Calculated properties

| Formula | Symmetry | System | Method | Formation enthalpy [eV atom⁻¹] | experiment |
|---|---|---|---|---|---|
| monoclinic Pb2O3 | No. 14 | - | r2SCAN | -1.1 | formation enthalpy = -491.7 kJ/mol, or -1.019 eV/atom (298 K) |
| Sr3Al2As4 | C2/c | - | r²SCAN+rVV10 | -1.2 | - |
| trigonal In2Se3 | No. 164 | - | r²SCAN+rVV10 | -0.7 | In2Se3 (phase not stated): formation enthalpy = -82 kcal/mol, or -0.711 eV/atom (298 K) |
| CuAl0.107B0.893Se2 | I-42d | random alloy | r2SCAN | -0.2 | - |
| Zn0.371Hg0.629Te | No. 216 | random solid solution | r²SCAN+rVV10 | -0.3 | - |
| monoclinic V8MgO20 | No. 6 | - | r²SCAN+U+rVV10 | -2.3 | - |
| monoclinic AgO | - | - | r2SCAN | -0.2 | formation enthalpy = -0.0629 eV/atom (298 K) |
| Ti3Al0.75Ga0.25 | P63/mmc | random alloy | r2SCAN | -0.3 | - |
| orthorhombic PaO2Br | No. 63 | - | r²SCAN+rVV10 | -3.3 | - |
| YGdO3 | No. 206 | random solid solution | r2SCAN | -3.8 | - |
| ScP0.767S0.233 | No. 225 | random solid solution | r2SCAN | -1.8 | - |
| trigonal Mn2EuO8 | No. 164 | - | r²SCAN+rVV10 | -1.7 | - |